Simulation summary

Hg3ZnSeSTe2 in #38 by LDA → polycrystalline transverse sound velocity 1.458 km s⁻¹, Debye temperature from elastic constants 160.4 K
Zn2Cd2SSe2Te in #38 by PET-OMat-S+D3(BJ) (machine-learned potential) → polycrystalline transverse sound velocity 1.883 km s⁻¹, Debye temperature from elastic constants 212.2 K
BaSrN6Cl2 in Pm by SevenNet-0 (machine-learned potential) → polycrystalline transverse sound velocity 2.291 km s⁻¹, Debye temperature from elastic constants 283.8 K
Ba2HfO4 in #55 by HSE12 → polycrystalline transverse sound velocity 2.508 km s⁻¹, Debye temperature from elastic constants 326.8 K
Na3LiBe2S4 in #8 by PBEsol → polycrystalline transverse sound velocity 2.321 km s⁻¹, Debye temperature from elastic constants 301.3 K
Zn2HgPI3 in Pm by PBEsol → polycrystalline transverse sound velocity 1.339 km s⁻¹, Debye temperature from elastic constants 140.2 K
Cs2CuAuO4 in #38 by PBEsol → polycrystalline transverse sound velocity 1.479 km s⁻¹, Debye temperature from elastic constants 174.1 K
Pd8NiPt in #65 by PET-OMat-S (machine-learned potential) → polycrystalline transverse sound velocity 1.940 km s⁻¹, Debye temperature from elastic constants 264.6 K
Sr2ZnPbTe4 in P2/m by PBEsol → polycrystalline transverse sound velocity 1.510 km s⁻¹, Debye temperature from elastic constants 158.7 K
MgPb4Se5 in C2/m by PBEsol → polycrystalline transverse sound velocity 1.917 km s⁻¹, Debye temperature from elastic constants 212.3 K
GaAl7Sb8 in P3m1 by PBEsol → polycrystalline transverse sound velocity 2.548 km s⁻¹, Debye temperature from elastic constants 274.7 K
Rb4K4Se3S in Pm by MACE-MPA-0 (machine-learned potential) → polycrystalline transverse sound velocity 1.715 km s⁻¹, Debye temperature from elastic constants 172.4 K
Ba2SrPd6Sn3 in C2/m by PET-MAD-S 1.6 (machine-learned potential) → polycrystalline transverse sound velocity 1.764 km s⁻¹, Debye temperature from elastic constants 200.4 K
RuPt3 in #221 by r²SCAN → polycrystalline transverse sound velocity 2.429 km s⁻¹, Debye temperature from elastic constants 329.6 K
GaAl5P3As3 in #156 by PBEsol → polycrystalline transverse sound velocity 3.539 km s⁻¹, Debye temperature from elastic constants 421.4 K
CdSbO2I in #11 by r²SCAN → polycrystalline transverse sound velocity 1.525 km s⁻¹, Debye temperature from elastic constants 185.6 K
Ag2CdSnSe2S2 in #6 by LDA → polycrystalline transverse sound velocity 1.499 km s⁻¹, Debye temperature from elastic constants 173.1 K
Rb3AuCl2 in #71 by PBEsol → polycrystalline transverse sound velocity 1.346 km s⁻¹, Debye temperature from elastic constants 134.3 K
VWPd2 in #65 by HSE06 → polycrystalline transverse sound velocity 3.022 km s⁻¹, Debye temperature from elastic constants 413.0 K
Pb2Sn2Se2TeS in #8 by PBEsol → polycrystalline transverse sound velocity 2.025 km s⁻¹, Debye temperature from elastic constants 221.4 K
Pb2CdO2I2 in #12 by rVV10 → polycrystalline transverse sound velocity 1.457 km s⁻¹, Debye temperature from elastic constants 162.9 K
Ta10CoCu in #12 by MACE-MPA-0 (machine-learned potential) → polycrystalline transverse sound velocity 1.789 km s⁻¹, Debye temperature from elastic constants 233.7 K
CdZn2HgSe3Te in #8 by Stillinger-Weber (force field) → polycrystalline transverse sound velocity 2.044 km s⁻¹, Debye temperature from elastic constants 227.7 K
MgZnCdSe2Te in #1 by PBEsol → polycrystalline transverse sound velocity 1.880 km s⁻¹, Debye temperature from elastic constants 208.7 K